Simulation summary

Formula, Symmetry, Case, Theory, Remark, Result
aniline adsorbed on graphite(0001), -, "not dissociated, surface concentration 0.77E14 cm-2", r2SCAN+rVV10, -, net Bader charge on the adsorbate 0.02 e; work function change on adsorption 0.25 eV
HZO (HfZrO4), "Pc, No. 7", "N in an interstitial position (N_i), net magnetization 1 μB (q = -2), 0 μB (q = -3)", hybrid DFT (HSE06), "one charge is never the lowest (negative U); the same atoms are lower as another defect; such barriers missed their lab check, and real ones can be far lower", classical capture barrier from the configuration-coordinate curves (electron capture at charge -2) 0.22 eV; Marcus capture barrier (electron capture at charge -2) 0.26 eV
h-boron nitride, "P63/mmc, No. 194", "N–vacancy complex (N_B–V_B), at the measured lattice, charge -2, spin 1/2, about C1 symmetry, nucleus: N with 1 N at 1.42 Å and 2 B at 1.46 to 1.52 Å, 1.42 Å from the atom with the most spin", PBEsol on HSE06 geometries, -, isotropic ¹⁴N hyperfine coupling a -3.26 MHz; axial ¹⁴N hyperfine coupling b (A∥ = a + 2b) 1.73 MHz; quadrupole coupling eQVzz/h of ¹⁴N 4.95 MHz; net spin on the atom (in its Voronoi cell) 0.032 electrons
4-layer stack of WSi2N4 in AbBcBbA CaAbAaC AbBcBbA BcCaCcB stacking, -, "registry given bottom first, anions in caps", HSE06 on r2SCAN+rVV10 geometries, not checked against measurements, share of the conduction band minimum on layer 1 from the bottom 0.00 %; share of the conduction band minimum on layer 2 from the bottom 0.00 %; share of the conduction band minimum on layer 3 from the bottom 0.00 %; share of the conduction band minimum on layer 4 from the bottom 100 %
hydroxylated (101) face of α-cristobalite (SiO2) bearing 4.9 Q³ silanols per nm², -, "etch step (*NH)SiF3 + H2O(g) → *NH2 + SiF3(OH)(g) (H2O breaking the last Si-N back bond), computational cell spanning 1.63 nm² in the surface plane", RPBE//r2SCAN+rVV10, not checked against measurements; the reference surface relaxed to a lower form, "adsorption energy before reaction (negative if bound) -0.40 eV; reaction energy (from the separated reactants to the separated products) -0.33 eV; reaction energy (from the separated reactants to the separated products, at the best site found) -0.41 eV; reaction energy (from the separated reactants to the adsorbed products, before desorption) -0.81 eV"
surface reaction N2O_ads → NO_ads + N_ads on Ru(0001) with 2.9 × 10¹⁴ cm⁻² of preadsorbed CH2CHCH2, -, 1.02 nm² of surface per periodic cell, rev-vdW-DF2, -, N-N distance in the transition state (breaking bond) 1.69 Å; magnitude of the transition state's imaginary frequency (rigid slab) 322 cm-1; net Bader charge on the adsorbate in the transition state -1.32 e; zero-point correction to the forward barrier -0.02 eV
orthorhombic Pd3Be, "Cmcm, No. 63", -, r2SCAN+SOC + Boltzmann transport, the same calculation in r2SCAN missed its lab check, "electron mean free path at 295 K, as ρλ over the phonon-limited resistivity (along a) 24.7 nm; electron mean free path at 295 K, as ρλ over the phonon-limited resistivity (along b) 21.6 nm; electron mean free path at 295 K, as ρλ over the phonon-limited resistivity (along c) 18.7 nm; current-weighted electron mean free path at 295 K (along a) 26.2 nm; current-weighted electron mean free path at 295 K (along b) 22.6 nm; current-weighted electron mean free path at 295 K (along c) 19.7 nm"
the reaction Ir(C2H4)2(acac)* → Ir(C2H4)(acac)* + C2H4* on Ir(211) precovered with 7.7 O per nm², -, "1.82 nm² cell, acac: acetylacetonate", rev-vdW-DF2, this method missed its lab check on clean surfaces' barriers; DFT didn't follow the whole path; the clean surface's value is doubtful; it binds differently on the clean surface, "energy of the transition state less that on the clean surface, both relative to the gas 1.69 eV"
gallium(III) nitride (GaN), -, "Cd–Li complex (Cd_Ga–Li_i), lowest-energy structure taken separately for each charge", hybrid DFT (HSE06), not checked against measurements, "lowest principal value of the elastic dipole (positive if it expands the crystal) (charge +1, Fermi level at the valence band top) 14.0 eV; middle principal value of the elastic dipole (positive if it expands the crystal) (charge +1, Fermi level at the valence band top) 17.0 eV; highest principal value of the elastic dipole (positive if it expands the crystal) (charge +1, Fermi level at the valence band top) 17.1 eV"
hafnon (hafnium orthosilicate), -, "Er incorporated on the Si sublattice (Er_Si), at the chemical-potential limit giving the lowest formation energy, Δμ(Er) = -8.2 eV, Δμ(Si) = -7.1 eV (elemental references)", r2SCAN with HSE06 band edges, not converged with the cell's size; the guest's 4f shell is frozen; not checked against measurements, formation energy with Fermi level at valence band top (charge +3) 2.82 eV; formation energy with Fermi level at valence band top (charge +2) 3.21 eV; formation energy with Fermi level at valence band top (charge -1) 7.50 eV; formation energy with Fermi level in mid gap 3.88 eV
amorphous oxide of In and Ga in the atomic ratio 2:1, -, "In atom (bonded to 6 O; 4.00 Å from the defect) at an O vacancy holding two H (charge 0; as two H on metals; the missing O was bonded to 4 In; nearest metals In at 2.2 Å, In at 2.2 Å, In at 2.3 Å, In at 2.4 Å and Ga at 3.7 Å)", HSE06 on r2SCAN geometries, "such values missed their lab check, which had only other elements; a learned potential made the glass", quadrupole coupling C_Q of ¹¹⁵In -217 MHz
the gas-phase protolysis SnCl3I + HI → SnCl2I2 + HCl, -, -, transition-state theory with Eckart tunneling on r2SCAN-D4//ωB97X-D3(BJ), the same calculation in ωB97M-V missed its lab check on rates, "log10 of the rate constant in cm³ molecule⁻¹ s⁻¹ (100 °C, high-pressure limit) -20.9; log10 of the rate constant in cm³ molecule⁻¹ s⁻¹ (200 °C, high-pressure limit) -19.3; log10 of the rate constant in cm³ molecule⁻¹ s⁻¹ (300 °C, high-pressure limit) -18.2; log10 of the rate constant in cm³ molecule⁻¹ s⁻¹ (400 °C, high-pressure limit) -17.4"
rutile germania, "P42/mnm, No. 136", "N incorporated on the O sublattice (N_O), net magnetization 0 μB (q = +3), 1 μB (q = +2)", hybrid DFT (HSE06), "it has rearranged away from the named sites; one charge is never the lowest (negative U); the same atoms are lower as another defect; a lower electronic state was found; one vibration describes it poorly; such barriers missed their lab check, and real ones can be far lower", classical capture barrier from the configuration-coordinate curves (hole capture at charge +2) 0.67 eV
gas-phase IrH(PF3)3 + CH3CH2I → IrH(C2H5)I(PF3)3 oxidative addition transition state, -, on the S = 0 spin surface, ωB97X-D3(BJ), -, C-I distance (breaking bond) 2.58 Å; C-I Mayer bond order (breaking bond) 0.61; Ir-C distance (forming bond) 2.77 Å; Ir-C Mayer bond order (forming bond) 0.28; Ir-I distance (forming bond) 2.75 Å; Ir-I Mayer bond order (forming bond) 0.46
Si vacancy with added H near the interface of HfO2/SiO2 on Si(001), -, "at a depth of 3.0 Å in Si, measured from interface 1 between its upper (001) face and SiO2", hybrid DFT (HSE06), one site in one model; one charge is only metastable; this method missed its lab check, transition level above valence band of Si (-1/-2) 1.39 eV
hexagonal palladium silicide (Pd2Si), "P-62m, No. 189", "Ge solute, rich limits from the elemental reference phases or the onset of spontaneous vacancy formation, neglecting secondary compound phases", RPBE on r2SCAN geometries, not checked against measurements, "equilibrium activation energy of diffusion as an interstitial, from its most stable site (Pd-rich) 4.75 eV; equilibrium activation energy of diffusion as an interstitial, from its most stable site (Si-rich) 2.89 eV"
transition state of the gas-phase addition Ta((CH3)3CN)(N(CH3)2)3 + SiH4 → Ta((CH3)3CNH)(N(CH3)2)3(SiH3), -, on the S = 0 spin surface, ωB97X-D3(BJ), -, H-Si distance (breaking bond) 1.91 Å; H-Si Mayer bond order (breaking bond) 0.36; Ta-Si distance (forming bond) 2.79 Å; Ta-Si Mayer bond order (forming bond) 0.64; H-N distance (forming bond) 1.37 Å; H-N Mayer bond order (forming bond) 0.32
cubic Al3Li, "Pm-3m, No. 221", C–vacancy complex (C_i–V_Li), PBEsol + defect scattering theory, not checked against measurements; probably only metastable against splitting into two defects, residual resistivity in the dilute limit 10.3 μΩ cm per at.%
trigonal Ni2Al3, "P-3m1, No. 164", "free-standing [0001] nanowire (d = 0.59 nm), 10 atoms per unit cell, composition Al6Ni4, T = 300 K, transport along the wire axis", DFT (r2SCAN), "not checked against measurements; gapped, so only thermal carriers conduct and the value is very unsure", ballistic conductance 0.534 G₀; ballistic conductance per cross-sectional area 0.149 ×10¹⁵ S/m²; ratio to the bulk's ballistic conductance per area 0.350; ratio to the bulk's conductivity (at the same constant relaxation time) 0.0948
amorphous form of ZrF4, -, "reaction Zr(hfac)4* → Zr vacancy + Zr(hfac)4(g) at a top Zr atom (originally bonded to 6 F), simulation cell with a 1.39 nm² cross-section parallel to the surface", r2SCAN+rVV10, not checked against measurements; a state may be metastable; crowded by its periodic images; one site of one small amorphous model, desorption energy of the etch product 1.81 eV
Al(acac)Cl adsorbed on Al/Cu-terminated θ-CuAl2(101), -, acac: acetylacetonate, rev-vdW-DF2, -, shortest bond from adsorbate Al to surface Cu 2.37 Å; shortest bond from adsorbate Al to surface Al 2.94 Å; shortest bond from adsorbate O to surface Al 1.93 Å; shortest bond from adsorbate C to surface Al 2.11 Å; longest C-C bond length within the adsorbate 1.52 Å; longest Al-O bond length within the adsorbate 1.85 Å
"bare Ge(100), with buckled dimers (p(2×2))", -, "band of the antisymmetric Si-C stretch of CH3 bonded to Si (mixed with the rock of CH3 bonded to Si; one mode per cell) at the reacting site after the step SiMe3(NMe2) → SiMe3* + NMe2*, 1.3 nm² cell", rev-vdW-DF2, the product may have lower forms, harmonic wavenumber 683 cm-1
isolated Au adatom on W(110) with a 0.5 ML (2×1) overlayer of O occupying threefold hollow sites, -, unreacted with the surface, r2SCAN+rVV10, this method missed its lab check, binding energy against the free atom (positive if bound) 3.49 eV
Nb2N, P-31m, Au on Nb's site, optB86b-vdW on r2SCAN geometries, not checked against measurements, solution energy (against bulk Au and bulk Nb) 3.19 eV